Relaxed structures from a DFT study of an N vacancy near the interface of Si3N4 on GaN(1-100)

They can include metastable forms and reference structures, such as a clean host or a free molecule. Learned potentials proposed many of the starting structures, and made any amorphous part.

A periodic cell (Ga160H36N299Si100, charge +2, net moment 1 μB), relaxed in HSE06:
595
Lattice="12.7344 10.3688 0 -12.7344 10.3688 0 -0.7444 -0.0573 24.4299" pbc="T T T"
Ga 4.708 12.797 0.444
Ga -4.941 12.961 0.444
Ga 7.793 12.956 0.441
Ga -1.795 2.431 0.539
N 4.541 4.46 0.519
Ga -8.048 12.768 0.466
Ga -1.786 12.806 0.489
N 4.562 14.839 0.522
N 1.464 9.543 0.573
N -11.301 9.659 0.609
N -1.877 9.686 0.646
Ga 1.482 12.861 0.602
N -5.047 4.603 0.695
N 10.851 9.696 0.672
N -1.899 14.828 0.729
N 1.303 14.932 0.657
N -5.043 14.978 0.682
Ga 1.462 2.418 0.767
N 1.266 4.417 0.829
N -1.927 4.46 0.776
N 4.751 9.699 0.84
Ga -8.177 7.742 0.929
Ga -1.893 7.726 0.897
Ga 1.353 7.661 0.937
N -7.99 9.683 0.852
Ga -1.886 18.092 0.912
Ga 1.293 18.076 0.876
Ga -5.017 7.71 0.96
Ga 7.728 7.71 0.957
Ga 4.582 7.769 0.955
N -4.957 9.647 0.971
N 7.773 9.648 0.976
Ga -0.178 10.317 1.473
Ga 12.529 10.309 1.541
N -3.382 12.314 1.517
N -0.176 12.27 1.508
N 9.339 12.312 1.541
N -0.218 1.887 1.593
Ga 2.969 5.082 1.621
Ga 3.053 10.336 1.622
N -9.615 12.269 1.641
N 3.098 12.289 1.568
N -6.472 12.356 1.575
N 6.265 12.36 1.581
Ga 2.95 15.508 1.563
Ga 6.119 5.127 1.691
Ga -9.686 10.311 1.657
Ga -3.366 10.376 1.714
Ga 9.359 10.371 1.733
Ga -3.445 15.503 1.726
Ga -0.278 15.517 1.667
Ga 6.101 15.491 1.688
Ga -3.478 5.134 1.757
Ga -0.334 5.094 1.761
N 2.949 7.037 1.762
N -6.624 7.058 1.835
N -0.267 7.063 1.758
N 6.122 7.061 1.845
Ga -6.504 10.414 1.792
Ga 6.233 10.425 1.799
N -0.302 17.478 1.829
N 2.915 17.461 1.752
N -3.432 7.075 1.862
N -3.437 17.442 1.866
N -0.196 9.697 3.378
Ga -3.387 12.919 3.43
Ga -0.204 12.902 3.403
Ga 3.022 12.924 3.426
N 2.97 14.877 3.425
N -0.211 20.074 3.434
Ga -0.223 2.517 3.473
N 2.976 4.492 3.472
N -9.755 9.686 3.487
N -3.37 9.711 3.532
N 2.986 9.683 3.454
Ga -9.704 12.905 3.484
Ga -6.547 12.931 3.458
Ga 6.183 12.936 3.46
Ga 9.333 12.915 3.454
N -6.605 14.873 3.509
N -3.427 14.859 3.534
N -0.237 14.855 3.485
N 6.127 14.875 3.511
N -3.436 4.489 3.558
N -0.255 4.475 3.559
Ga -6.603 7.744 3.621
Ga -3.417 7.75 3.638
Ga -0.238 7.741 3.577
Ga 2.954 7.721 3.585
Ga 6.141 7.747 3.632
Ga 9.318 7.743 3.644
N -6.564 9.708 3.582
N 6.169 9.709 3.588
N 9.354 9.708 3.552
Ga -0.251 18.113 3.613
Ga 2.939 18.091 3.574
N 1.401 12.289 4.348
N -1.81 1.915 4.41
N 1.398 1.919 4.387
Ga 1.373 5.125 4.429
Ga 4.546 5.145 4.45
Ga -11.359 10.331 4.394
Ga -8.176 10.337 4.45
Ga -1.76 10.338 4.399
Ga 1.382 10.336 4.362
Ga 4.554 10.344 4.444
Ga 10.957 10.333 4.436
N -8.129 12.29 4.427
N -4.963 12.298 4.403
N -1.785 12.287 4.368
N 4.585 12.295 4.403
N 7.758 12.295 4.421
Ga -1.818 15.502 4.449
Ga 1.371 15.5 4.396
Ga 4.532 15.516 4.43
Ga -5.025 5.148 4.474
Ga -1.84 5.133 4.487
N -8.206 7.1 4.497
N -5.012 7.1 4.523
N -1.812 7.093 4.503
N 1.356 7.086 4.47
N 4.533 7.099 4.506
N 7.72 7.099 4.536
Ga -4.965 10.349 4.46
Ga 7.762 10.346 4.482
Ga -5.01 15.516 4.464
N -1.828 17.458 4.529
N 1.354 17.457 4.483
N -11.364 9.694 6.238
N -1.778 9.694 6.241
N 1.377 9.696 6.213
Ga -1.795 12.917 6.243
Ga 1.387 12.92 6.224
N 1.379 14.872 6.246
Ga -1.808 2.546 6.276
Ga 1.383 2.551 6.255
N -5.017 4.509 6.302
N -1.829 4.499 6.314
N 1.379 4.506 6.272
N 4.552 4.518 6.287
Ga -8.194 7.744 6.324
Ga -5.011 7.745 6.342
Ga -1.82 7.736 6.33
Ga 1.36 7.737 6.301
Ga 4.538 7.749 6.334
N -8.192 9.702 6.274
N -4.984 9.7 6.272
N 4.54 9.704 6.273
N 7.743 9.7 6.3
N 10.944 9.691 6.274
Ga -8.159 12.934 6.276
Ga -4.983 12.932 6.266
Ga 4.567 12.932 6.262
Ga 7.743 12.928 6.282
N -5.014 14.881 6.295
N -1.823 14.867 6.285
N 4.548 14.884 6.271
Ga -1.829 18.099 6.345
Ga 1.361 18.101 6.307
Ga 7.717 7.744 6.356
N -0.202 1.914 7.201
Ga -3.429 5.139 7.238
Ga -0.218 5.132 7.209
Ga 2.963 5.152 7.219
Ga 6.137 5.159 7.237
N -6.604 7.109 7.248
N -3.418 7.094 7.243
N -0.225 7.09 7.224
N 2.942 7.107 7.234
Ga -9.787 10.34 7.183
Ga -3.382 10.335 7.152
Ga -0.192 10.329 7.174
Ga 2.947 10.343 7.181
Ga 6.137 10.349 7.187
Ga 9.347 10.332 7.188
Ga -6.586 10.35 7.162
N -9.761 12.299 7.196
N -6.573 12.307 7.214
N -3.384 12.29 7.183
N -0.196 12.282 7.177
N 2.968 12.297 7.186
N 6.147 12.304 7.219
N 9.338 12.287 7.21
Ga -3.419 15.507 7.225
Ga -0.216 15.498 7.191
Ga 2.96 15.515 7.206
Ga 6.13 15.522 7.23
N -0.227 17.455 7.223
N 2.949 17.47 7.226
Ga -0.2 20.694 7.199
N 6.118 7.114 7.268
N -3.429 17.46 7.254
N -0.213 4.492 9.047
Ga -9.787 7.75 9.05
N -9.783 9.71 9.016
N -6.593 9.723 8.972
N -3.404 9.681 8.96
N -0.186 9.684 9.015
N 2.951 9.71 9.02
N 6.127 9.724 9.007
N 9.335 9.68 9.001
Ga -3.393 12.924 9.04
Ga -0.192 12.903 9.04
Ga 2.976 12.944 9.04
Ga -9.758 12.954 9.043
N -0.213 14.852 9.029
Ga -0.247 18.088 9.048
N -0.191 20.05 9.037
Ga -0.197 2.538 9.061
Ga -3.396 2.552 9.063
N -3.445 4.503 9.078
N 2.975 4.536 9.067
Ga -3.447 7.727 9.081
Ga -0.249 7.729 9.052
Ga -6.604 7.766 9.081
Ga 2.935 7.756 9.062
Ga 6.11 7.768 9.106
Ga -6.576 12.963 9.069
Ga 6.15 12.954 9.078
N -6.602 14.909 9.078
N -3.444 14.871 9.068
N 2.978 14.892 9.055
N 6.135 14.899 9.071
Ga -3.456 18.092 9.087
Ga -1.817 10.303 9.866
Ga 10.929 10.292 9.925
Ga -8.175 10.402 9.869
Ga -4.988 10.352 9.858
Ga 4.542 10.39 9.918
Ga 7.745 10.351 9.887
N -1.848 17.411 9.946
N -1.79 1.885 9.987
N 1.414 1.919 10.009
Ga -1.829 5.107 9.956
Ga 1.372 5.142 9.976
Ga -5.034 5.157 10.048
Ga 4.561 5.181 10.035
N -8.204 7.123 9.987
N -5.038 7.109 10.048
N -1.841 7.059 9.966
N 1.337 7.102 9.984
N 4.499 7.135 10.031
Ga -11.344 10.325 9.999
Ga 1.389 10.324 9.992
N -4.975 12.317 9.991
N -1.788 12.253 9.96
N 1.409 12.273 9.999
N 4.542 12.35 10.029
N 7.753 12.314 10.007
N -8.185 12.367 10.015
Ga -5.029 15.527 10.048
Ga -1.822 15.457 9.954
Ga 1.372 15.49 9.966
Ga 4.565 15.538 10.024
N 1.347 17.453 9.951
N 7.681 7.109 10.051
N -1.834 9.619 11.638
N -5 9.689 11.625
N -8.131 9.779 11.64
N 10.94 9.58 11.705
N 7.742 9.688 11.656
N 4.568 9.771 11.712
Ga -1.753 2.487 11.838
Ga 1.447 2.555 11.846
N -1.821 4.442 11.77
N 1.393 4.511 11.814
Ga -1.903 7.681 11.788
Ga -8.254 7.821 11.785
Ga 1.276 7.76 11.785
Ga 4.419 7.819 11.843
Ga -1.767 12.818 11.824
N -1.83 14.759 11.764
N 1.397 14.814 11.789
Ga -1.905 18.004 11.767
Ga 1.292 18.093 11.754
N -5.081 4.556 11.914
N 4.576 4.644 11.911
Ga -5.082 7.768 11.909
Ga 7.63 7.767 11.906
N -11.309 9.685 11.857
N 1.42 9.704 11.869
Ga 1.453 12.869 11.851
Ga -4.948 12.97 11.85
Ga 4.552 13.032 11.892
Ga 7.789 12.969 11.865
Ga -8.18 13.056 11.876
N -5.083 14.922 11.913
N 4.596 14.981 11.898
Ga -6.525 10.423 12.537
Ga 9.351 10.146 12.63
Ga -3.408 10.166 12.59
Ga 6.209 10.415 12.561
N -6.572 12.346 12.643
N -0.304 17.309 12.638
Ga -0.237 5.076 12.715
Ga -12.967 10.24 12.749
Ga -0.277 10.225 12.676
N 6.168 12.336 12.659
Ga -0.233 15.303 12.726
N 2.851 17.461 12.708
N -0.093 1.847 12.755
Ga -3.409 4.98 12.786
Ga 2.915 5.213 12.819
N -3.451 6.959 12.806
N -0.311 7.113 12.761
Ga -9.608 10.331 12.756
Ga 3.102 10.315 12.847
N -3.365 12.116 12.78
N 9.385 12.112 12.788
N -0.103 12.17 12.778
Ga -3.405 15.327 12.791
Ga 2.926 15.522 12.776
N -3.475 17.312 12.767
N 2.744 7.156 12.869
N -6.738 7.377 12.94
N 5.963 7.378 12.946
Ga -6.626 5.308 13.043
Ga 6.113 5.306 13.042
N -9.708 12.302 12.985
N 3.021 12.286 13.012
H -6.57 12.519 13.648
H 6.158 12.515 13.664
H -0.91 9.549 13.95
N -8.898 9.17 14.134
Si -10.064 7.981 14.224
N -3.778 9.223 14.179
N 8.943 9.197 14.216
H -0.751 20.277 14.159
N -0.335 4.029 14.292
N 3.772 9.15 14.295
Si -0.296 17.777 14.298
Si -0.112 2.373 14.449
N -3.445 3.887 14.364
N 3.178 4.344 14.444
Si -0.331 7.693 14.442
Si 5.419 8.549 14.37
Si -7.285 8.564 14.351
N -6.368 9.979 14.366
N 6.338 9.964 14.383
N -3.393 14.251 14.376
N -0.237 14.36 14.373
N 3.12 14.712 14.439
Si -3.453 17.912 14.439
Si -3.161 2.196 14.501
Si -3.46 7.578 14.482
Si 2.537 8.021 14.457
Si -3.146 12.556 14.496
Si -0.081 12.693 14.491
Si -9.801 13.027 14.641
N 1.054 18.813 14.61
Si 2.899 13.018 14.679
N 0.993 8.799 14.939
N -6.686 15.348 14.989
N 5.993 15.388 14.993
N -1.849 17.888 14.958
N -1.572 1.793 15.13
N -1.891 7.603 15.119
N -1.565 12.077 15.094
Si 7.851 10.039 15.188
Si -4.859 10.059 15.17
N 0.274 6.336 15.276
N 1.406 2.21 15.417
N 0.291 16.652 15.43
H -1.569 0.871 15.547
Si 4.515 4.403 15.522
N -4.334 6.327 15.498
N 1.425 12.383 15.453
Si 4.45 14.81 15.526
N -4.291 16.689 15.487
H -1.601 11.175 15.55
N -4.159 11.613 15.611
N 8.582 11.6 15.622
Si -0.475 4.903 15.681
N 5.562 7.536 15.725
N 2.878 17.535 15.695
Si -3.603 4.692 15.833
N 2.772 6.958 15.762
N -7.162 7.604 15.765
N -8.445 13.011 15.808
N 4.281 13.047 15.796
Si -3.524 15.056 15.858
Si -0.322 15.172 15.854
H -1.793 17.644 15.939
Si -6 6.319 16.034
Si 6.785 6.304 16.024
H -1.871 7.289 16.081
Si 1.274 17.822 16.09
N -1.974 4.898 16.47
N -5.012 9.065 16.536
H -5.391 13.915 16.453
H 7.309 13.902 16.523
N -1.923 15.224 16.509
Si 1.329 6.522 16.557
Si 4.199 7.068 16.643
N 7.659 9.045 16.552
H 1.594 4.247 16.679
Si -8.542 7.134 16.7
H -5.976 8.767 16.654
H 6.679 8.862 16.73
Si 0.881 9.311 16.669
N -4.476 3.564 16.889
N -10.481 10.508 16.901
N -4.467 13.941 16.881
N 4.297 5.343 16.988
N 4.251 15.759 16.99
Si 1.657 1.767 17.134
N 0.825 4.785 17.099
H 1.622 15.203 17.113
N 2.168 10.326 17.158
Si 1.626 11.989 17.232
N 0.678 14.851 17.233
Si -4.08 12.26 17.271
Si 8.677 12.257 17.285
Si 4.476 12.603 17.436
N 0.805 7.797 17.529
H 9.939 9.728 17.515
Si -8.297 12.635 17.48
H -2.828 9.81 17.65
N -0.632 9.861 17.584
N 0.799 18.43 17.56
N -6.145 6.285 17.901
N 6.648 6.262 17.873
Si 8.564 9.455 17.922
Si -11.669 9.744 17.855
N 4.933 10.974 17.861
N -0.648 20.398 17.943
N 3.887 8.1 17.98
Si -4.218 9.504 17.959
N -7.957 11.003 18.037
Si -1.93 5.424 18.069
N -8.897 8.114 18.091
Si 3.571 9.839 18.131
Si -9.282 9.861 18.113
N 2.895 12.769 18.149
N -9.882 12.964 18.134
Si -1.821 15.717 18.118
N 0.263 2.16 18.186
Si 5.418 5.106 18.243
N -2.598 12.46 18.196
N 5.622 13.686 18.234
N -2.595 2.177 18.253
N -1.857 7.103 18.253
N 7.823 11.037 18.31
N -5.008 11.069 18.305
N 0.251 12.331 18.255
N -7.112 13.674 18.266
Si 5.358 15.477 18.252
N -1.783 17.416 18.311
Si -0.61 8.262 18.355
Si -1.178 11.349 18.528
Si -0.639 18.627 18.47
Si -1.195 1.137 18.683
Si 0.424 3.845 18.661
Si 0.394 14.03 18.706
H 2.408 6.237 18.839
N -3.405 5.171 18.939
N 8.492 8.073 18.945
H 2.312 16.572 18.871
N -4.303 8.114 18.973
Si -6.535 10.69 19.036
Si 6.265 10.659 18.978
N -3.355 15.502 18.951
N -1.113 4.341 19.14
N -10.625 9.897 19.241
N -1.13 14.563 19.217
Si 3.506 7.096 19.332
Si -5.904 7.542 19.276
Si 6.883 7.521 19.26
Si -2.746 13.863 19.348
Si -2.74 3.577 19.372
Si -3.208 6.894 19.365
N 6.063 9.018 19.363
N -6.708 9.05 19.416
Si -3.166 17.205 19.373
Si 3.406 17.375 19.419
N 4.816 5.933 19.673
N 4.744 16.22 19.71
Si 2.761 2.998 19.852
N 1.569 4.289 19.894
H -5.226 4.365 19.871
Si 5.804 13.145 19.894
Si -6.969 13.196 19.944
Si 2.784 13.175 19.853
N 1.606 14.473 19.896
H -5.21 14.71 19.877
N -0.247 8.385 19.979
H 5.341 8.976 20.079
N -0.13 18.807 20.072
H -7.398 8.978 20.158
N -1.644 10.824 20.216
N 11.116 10.933 20.346
Si -11.232 8.981 20.527
N 6.04 11.547 20.467
N -6.777 11.592 20.516
N 4.316 13.614 20.514
N -8.444 13.773 20.526
N 2.954 8.065 20.627
N -5.775 14.246 20.591
N 6.977 14.212 20.568
N -9.93 7.849 20.815
N -3.217 2.91 20.918
H -0.582 3.366 20.862
Si 1.174 8.222 20.896
N 2.05 12.06 20.899
N -3.301 13.177 20.862
H -0.645 13.649 20.894
N -2.802 6.867 20.989
N -5.893 7.241 20.997
N 6.907 7.242 20.994
N -10.596 12.31 21.02
N -2.751 17.253 20.999
Si 4.788 4.936 21.1
Si -0.883 9.55 21.089
H 2.485 11.165 21.067
Si 4.765 15.16 21.106
H -2.121 6.138 21.193
H -2.059 16.533 21.218
Si -0.834 19.952 21.151
H -5.82 6.277 21.278
H -5.524 16.686 21.268
Si 1.718 5.209 21.392
H -9.893 11.71 21.436
Si 1.762 15.3 21.435
Si -2.13 12.056 21.471
N -0.652 12.866 21.54
Si -2.058 1.78 21.555
N -0.578 2.64 21.57
N 3.345 5.493 21.841
N 0.663 9.595 21.816
N -12.02 9.858 21.801
Si -4.686 3.254 21.855
N 1.214 6.799 21.875
Si -4.703 13.603 21.856
N 3.346 15.59 21.872
Si 0.953 12.616 22.099
Si 1.012 2.455 22.18
Si 2.927 7.478 22.339
Si -6.862 11.391 22.303
Si 5.922 11.392 22.269
N 1.148 16.699 22.332
H -1.174 3.918 22.392
Si -2.984 7.829 22.353
Si -5.825 8.265 22.441
Si 6.971 8.284 22.434
N -1.819 9.087 22.423
H -1.183 14.233 22.43
Si -2.92 18.213 22.368
Si 2.597 17.797 22.495
N -1.744 19.467 22.488
N 1.277 4.141 22.65
N -4.254 9.021 22.643
N 8.543 9.044 22.642
N 1.235 14.212 22.616
N -7.007 9.598 22.667
N 5.781 9.604 22.655
N -7.184 15.242 22.68
N 5.574 15.215 22.673
N -4.283 14.975 22.837
N -1.279 15.174 22.838
N -4.292 4.613 22.858
N -1.301 4.786 22.94
N -5.627 12.486 22.894
N 7.159 12.48 22.876
N 2.782 9.191 23.026
N -10.062 9.181 23.11
N -2.623 11.684 23.123
N 10.186 11.72 23.18
Si -2.927 10.023 23.338
Si 1.268 10.004 23.335
N -8.325 11.626 23.299
N 4.491 11.649 23.306
Si 9.854 10.044 23.366
Si -11.5 10.138 23.379
Si 0.34 15.49 23.385
Si 4.07 15.662 23.427
Si -5.755 5.33 23.521
Si 4.071 5.312 23.455
Si -8.56 9.916 23.529
Si 4.231 9.957 23.515
N 1.023 11.678 23.507
Si -5.74 15.707 23.508
N 1.079 1.479 23.562
Si -2.817 5.155 23.606
N -5.853 7.025 23.644
N 6.915 7.036 23.633
Si -2.77 15.526 23.558
Si 0.22 4.976 23.66
N -2.817 6.824 23.699
N -9.009 6.922 23.675
N 3.778 6.947 23.714
N -2.803 17.193 23.705
H 0.426 6.493 23.963
H 0.075 17.251 24.025
H -5.768 9.843 24.416
H 6.967 9.849 24.423
